First-principles data

r2SCAN+rVV10 predicts that a freestanding polar orthorhombic (Pmn2_1) HfO2 (010) slab with 6 cation layers (Miller indices referred to a 3.4 × 5.1 × 3.8 Å cell, clean surface) (remark: not checked against measurements; the k-mesh can miss a band edge) has an E_ea relative to the bulk conduction-band edge (mean of both sides) of 3.65 eV.
r2SCAN on r2SCAN+rVV10 geometries gives a surface Si atom (bonded to 3 O, and to Cl of the adsorbate; 1.5 Å below the adsorbate-free surface's top heavy atom) beside reacted ZrCl4 (split into Cl3Zr (on O) and Cl (on Si)) on dehydrated amorphous SiO2 with strained, exposed Si sites and 1.4 free OH/nm² (adsorbate coverage of 0.69 per nm²) (remark: one small patch, and a learned potential made the glass; the surface is metastable, as it has a lower form; other products may be lower) a ground-state Bader charge of Si of 3.17 e and a Q_Bader of Si (final state, incl. core-hole charge) of 3.24 e.
HSE06 on r2SCAN geometries predicts that a Zn atom (bonded to 5 O; 3.68 Å from the defect) at an O vacancy holding one H (charge +1; as H on metal; the missing O was bonded to 3 In and 1 Zn; nearest metals In at 2.1 Å, In at 2.3 Å, In at 2.4 Å, Zn at 2.4 Å and Zn at 3.0 Å) in glassy InGaZnO4 (remark: such values missed their lab check; a learned potential made the glass) has a C_Q(⁶⁷Zn) of 31.0 MHz.
r2SCAN+rVV10 gives acetic acid adsorbed on bare Si(100), with buckled dimers (p(2×2)) (adsorbed without dissociation, 0.85/nm²) a sum of the net atomic Bader charges over the adsorbate of -1.30 e and a change in vacuum level on adsorption of 0.02 eV.
ωB97M-V//ωB97X-D3(BJ) predicts that the gas-phase dissociation GaH2(OiPr)⁻ → GaH(OiPr)⁻ + H (remark: not checked against measurements) has a ΔE_diss(0 K) of 2.00 eV.
HSE06 on r2SCAN+rVV10 geometries gives a (001) slab in vacuum with 5 cation layers cleaved from bulk θ-Al2O3 (space group C2/m) (Miller indices referred to a 11.8 × 2.9 × 5.6 Å cell, clean surface) (remark: this method missed its lab check; the k-mesh can miss a band edge) an ionization energy (IE) from the bulk VBM to the higher of the two faces' vacuum levels of 9.35 eV and an ionisation potential from the bulk valence band maximum at the lower-vacuum-level face of 9.00 eV.
HSE predicts that the nitrogen-on-oxygen substitutional defect in amorphous indium-gallium-zinc oxide (In:Ga:Zn molar ratio of 3:1:2) (at an O site with original In–O bond lengths of 2.03, 2.05 and 2.08 Å) (remark: a learned potential made the glass; not checked against measurements, and a related check on crystals missed; a single hole may be bound too weakly; one site in one model) has a (+1/0) level's depth below the conduction band minimum of 1.64 eV, a (0/-1) level's depth below the conduction band minimum of 0.14 eV, a (+1/0) level relative to the valence band maximum of 0.57 eV and a (0/-1) level relative to the valence band maximum of 2.08 eV.
RPBE ΔSCF on r2SCAN+rVV10 geometries gives a Hf atom (bonded to 4 O, and to Mo of the surface) of intact adsorbed Hf(OMe)4 on bare Mo(110) slab (adsorbate coverage of 0.89 per nm²) (remark: not checked against measurements; less sure for a transition metal in a compound) a core-level Hf 4f7/2 binding-energy shift (relative to Hf bonded to 4 O in gaseous Hf(OMe)4, after adding the adsorbate-free surface's work function) of -1.73 eV.
ωB97M-V//PBE0-D3(BJ) predicts that the gas-phase reaction Rh(MeCp)(CO)2 + NH3 → Rh(NH2)(CO)2 + MeCpH (remark: not checked against measurements; the saddle lies below the separated products; the barrier from the reactants' complex may be much higher) has a ΔH‡ (298 K), one step, relative to separated reactants of 130.2 kJ mol⁻¹, an apparent Gibbs free energy barrier of the single step at 298 K and 1 bar, relative to infinitely separated reactants of 174 kJ mol⁻¹, an apparent Gibbs free energy barrier of the single step at 500 K and 1 bar, relative to infinitely separated reactants of 206 kJ mol⁻¹ and an apparent Gibbs free energy barrier of the single step at 700 K and 1 bar, relative to infinitely separated reactants of 237 kJ mol⁻¹.
RPBE gives the coincidence interface of Mo(110) with Al-terminated α-Al2O3(0001) (matched at 11:4 surface cells, rotated by 7.1°, Al2O3 strained by 2.4% and -3.9%) (remark: not checked against measurements; an idealized interface; the partner is strained, as a thick film wouldn't be; its electronic or magnetic state is unsure) a work of separation between the interfacial Mo layer and the rest of the Mo of 5.23 J/m2.
LAK on r2SCAN geometries predicts that a Zn atom (bonded to 5 O; 3.15 Å from the defect) at an O vacancy (charge +2; the missing O was bonded to 1 In, 1 Ga and 1 Zn; nearest metals Zn at 2.0 Å, Ga at 2.5 Å, In at 2.5 Å, Zn at 3.2 Å and Ga at 3.6 Å) in amorphous In-Ga-Zn oxide (In:Ga:Zn = 4:2:3) (remark: such values missed their lab check; a learned potential made the glass) has a C_Q(⁶⁷Zn) of 8.0 MHz.
r2SCAN+rVV10 predicts that HfCl4 on an a-Si3N4 slab with 4.3 F and 4.3 NH groups per nm² (adsorbed without dissociation, 0.86/nm²) (remark: not checked against measurements; one small patch, and a learned potential made the glass; the surface is metastable, as it has a lower form) has an E_ads (negative for stable adsorption) of -0.98 eV.
RPBE on rescaled r2SCAN geometries (VASP) predicts that substitutional Sc on the Ru site at the (111) intrinsic stacking fault in Ru (Fm-3m) (remark: not checked against measurements) has a ΔE_seg (site adjacent to the fault plane, nearest position, negative = segregation favored) of 0.435 eV and a segregation energy at the lowest-energy site near the fault (negative = bound) of -0.104 eV.
r2SCAN+rVV10 predicts that charge-compensated wurtzite Al0.75Sc0.25N with 2.08% of the cation sites and 2.08% of the N sites vacant (cell and ions relaxed to zero stress, single Al35Sc12N47 SQS cell) has an ε_⊥(0) relative to c at fixed strain of 9.15 and a static dielectric constant parallel to c at constant strain, ε_∥^S of 13.13.
rev-vdW-DF2//r2SCAN+rVV10 predicts that GaN(10-10), bare before modification, with each of 1.0 N per nm² replaced by 3 Cl (cell area 0.99 nm²) has a change in the vacuum level from the unmodified surface, with potentials aligned deep in the slab of 1.12 eV.
DD-PBE0 on r2SCAN geometries gives one Ba interstitial in FSG (SiOF) with 7% F (total charge +1, E_F halfway between the band edges, sample mean over cells with the metal at each cell's lowest-energy site) (remark: not checked against measurements; the glass is a bond-switching model) a solution energy referenced to the isolated Ba atom of -3.38 eV.